Calculated properties

crystal, case, method, remark, result
a Si vacancy near the interface of nitrided SiO2 on the polar faces of 4H-SiC, "5.8 Å into the 4H-SiC from interface 1, the Si face, (0001), of 4H-SiC against nitrided SiO2, at a site bonded to 4 C, Fermi level at the VBM of 4H-SiC, against Si", HISS, one site in one model; the defect moves or rebonds away from this site; includes a wider rearrangement of the stack; not checked against measurements, E_form(q = +1) 4.92 eV
CCHCHC adsorbed on Ir(100), -, optB88-vdW//rev-vdW-DF2, the same calculation in rev-vdW-DF2 missed its lab check, formation energy referenced to gas-phase CH4 and H2 3.78 eV
interstitial O near the interface of Al2O3 on As-terminated In0.5Ga0.5As(001), "0.0 Å into the amorphous Al2O3 from interface 1, the upper As-terminated (001) face of In0.5Ga0.5As against Al2O3, bonded to 2 Al + 1 Ga at charge 0, bonded to 2 Al at charge -2, Fermi level at the VBM of In0.5Ga0.5As, against O2 molecules", HSE06, one site in one model; the defect moves or rebonds away from this site; not checked against measurements, E_form(q = 0) -3.90 eV; E_form(q = -2) -1.92 eV
CH2CH2I adsorbed on the MeCp-precovered Ru(0001) surface (1.9 MeCp/nm²), surface cell area 1.59 nm², optB88-vdW//rev-vdW-DF2, the same calculation in rev-vdW-DF2 missed its lab check on clean surfaces; an adsorbed state may be short-lived, E_f [CH4(g)/HI(g)/H2(g) reference] 0.69 eV
Sn on Si's site near the interface of Si4O5N2 on Si(001), "1.2 Å into the amorphous Si4O5N2 from interface 2, at a site bonded to 1 N + 3 O, Fermi level at the VBM of Si, against grey Sn and Si", HISS, one site in one model; a hybrid's energy for a metal is a doubtful reference; not checked against measurements, E_form(q = -1) 7.12 eV
CH3NC(CH3)O* on Co(0001), -, optB88-vdW//rev-vdW-DF2, the same calculation in rev-vdW-DF2 missed its lab check, "reaction energy of formation from gaseous CH4, NH3, H2O and H2 2.06 eV"
AlH(N(CH3)3) adsorbed on Al-terminated D023-ZrAl3(110), -, rev-vdW-DF2, this method missed its lab check, "E_f (vs. Al(s), CH4(g), NH3(g), H2(g)) 1.50 eV"
CHOH adsorbed on CH2CHCHCH2-precovered Mo(110) with 1.8 CH2CHCHCH2 per nm², surface cell area 1.12 nm², rev-vdW-DF2, this method missed its lab check on clean surfaces; the layer has a lower arrangement that the search missed, E_f [CH4(g)/H2O(g)/H2(g) reference] 1.05 eV
CCHCH2CCCHCHC(ads) on O-precovered Rh(211) with an O areal density of 5.6 × 10^14 cm⁻², surface cell area 1.07 nm², rev-vdW-DF2, "this method missed its lab check on clean surfaces; the surface itself rearranges; the layer rearranges into a higher form than its reference, and a lower one may exist; the search may have missed a lower arrangement of the layer", formation energy referenced to gas-phase CH4 and H2 8.66 eV; ΔΔE_ads vs. clean surface (positive = weaker binding) 1.44 eV
interstitial H near the a-La2O3/a-SiO2 interface, "3.0 Å deep in amorphous La2O3 measured from interface 2, +1 state with 1 La and 1 O neighbours, -1 state with 3 La neighbours, EF = E_VBM of a-La2O3, relative to free H2 molecules", r2SCAN, one site in one model; its depth differs with its charge; not checked against measurements, E_form(q = +1) -2.62 eV; E_form(q = -1) 2.22 eV
O vacancy holding one H in amorphous In-Sc oxide (In:Sc = 5:1), "averaged over sites, Fermi level at EC, chemical potentials from ½O2 and ½H2", DD-PBE0, "a learned potential made the glass; not checked against measurements; some of its traps are shallow in r2SCAN, and may ionise in a larger cell; at some sites another trap is over 1 eV lower", "E_form, charge state -1 4.57 eV"
SiHCl2 on Si-terminated Mo3Si(110) with 17.7 Mo atoms per nm² preadsorbed, surface cell area 1.35 nm², optB88-vdW//rev-vdW-DF2, the same calculation in rev-vdW-DF2 missed its lab check on clean surfaces; an adsorbed state may be short-lived, E_f [HCl(g)/SiH4(g)/H2(g) reference] -4.33 eV; ΔΔE_ads vs. clean surface (positive = weaker binding) -1.49 eV
Al(CH3)Cl adsorbed on the Al-terminated Ni2Al3(10-11) surface, -, rev-vdW-DF2, this method missed its lab check, "E_f (vs. Al(s), CH4(g), HCl(g), H2(g)) -1.64 eV"
Al(N(CH3)2)Cp adsorbed on Al/Ru-terminated RuAl(110), -, r²SCAN+rVV10//rev-vdW-DF2, "the same calculation in rev-vdW-DF2 missed its lab check; an adsorbate's ring lies on the surface, and has nearly left its metal; some starts fell apart, so it may be short-lived; the slab's lower magnetic state isn't used", "E_f (vs. Al(s), CH4(g), NH3(g), H2(g)) 5.17 eV"
near-interface H interstitial in HfSiO4/Si(001), "0.6 Å into the Si from interface 1, the upper (001) face of Si against HfSiO4, bonded to 1 O at charge +1, bonded to 2 Hf at charge -1, Fermi level at the VBM of Si, against H2 molecules", HISS, one site in one model; not checked against measurements, E_form(q = 0) 1.65 eV
an O vacancy in amorphous Sn-Zn oxide (Sn:Zn = 2:1), "mean over sites, Fermi level at the conduction band minimum, against ½O2", HISS, "a learned potential made the glass; not checked against measurements; some of its traps are shallow in r2SCAN, and may ionise in a larger cell", "E_form, charge state 0 3.74 eV"
Hf(NH3)Br adsorbed on Hf/N-terminated HfN(100), -, RPBE//rev-vdW-DF2, the same calculation in rev-vdW-DF2 missed its lab check, "E_f (vs. Hf(s), HBr(g), NH3(g), H2(g)) -1.22 eV"
NH2 on Si-terminated NbSi2(10-12) with 5.9 N atoms per nm² preadsorbed, surface cell area 1.53 nm², optB88-vdW//rev-vdW-DF2, the same calculation in rev-vdW-DF2 missed its lab check on clean surfaces; the surface itself rearranges; the layer has a lower arrangement that the search missed, formation energy referenced to gas-phase NH3 and H2 -1.24 eV; ΔΔE_ads vs. clean surface (positive = weaker binding) 0.05 eV
cyclo[CH(O)CH2CH2CHCHCH2CH2CH]* on Pt(111), -, RPBE//rev-vdW-DF2, the same calculation in rev-vdW-DF2 missed its lab check, E_f [H2O(g)/CH4(g)/H2(g) reference] 10.89 eV
Cu(P(CH3)3)Cp adsorbed on Al-terminated θ-CuAl2(001) precovered with 15.9 Al per nm², 1.83 nm² cell, r²SCAN+rVV10//rev-vdW-DF2, the same calculation in rev-vdW-DF2 missed its lab check on clean surfaces, formation energy (against Cu(P(CH3)3)Cp(g)) -2.08 eV; ΔΔE_ads vs. clean surface (positive = weaker binding) -0.30 eV
C_i near the Al2O3/4H-SiC(0001) interface, "4.0 Å into the amorphous Al2O3 from interface 2, the C face, (000-1), of 4H-SiC against Al2O3, bonded to 1 Al + 2 O at charge +2, bonded to 5 Al at charge -4, Fermi level at the VBM of 4H-SiC, against graphite", r2SCAN, one site in one model; includes a wider rearrangement of the stack; its depth differs with its charge; not checked against measurements, E_form(q = -3) 8.90 eV
Al(N(CH3)2)(acac) adsorbed on Al-terminated NiAl(100), acac: acetylacetonate, optB88-vdW//rev-vdW-DF2, the same calculation in rev-vdW-DF2 missed its lab check, "reaction energy of formation from solid aluminum and the gases CH4, H2O, NH3 and H2 1.44 eV"
interstitial oxygen near the interface of SiO2 with Si0.5Ge0.5(001) pseudomorphically strained to Si, "3.7 Å into the amorphous SiO2 from interface 2, bonded to 1 O + 1 Si at charge 0, bonded to 2 Si at charge -2, Fermi level at the VBM of Si0.5Ge0.5, against O2 molecules", HSE06, one site in one model; not checked against measurements, E_form(q = 0) 1.51 eV
TaH(NH2)Cp2 adsorbed on N-terminated ε-TaN(10-11), -, optB88-vdW//rev-vdW-DF2, "the same calculation in rev-vdW-DF2 missed its lab check; an adsorbate's ring lies on the surface, and has nearly left its metal", "E_f (vs. Ta(s), CH4(g), NH3(g), H2(g)) 6.57 eV"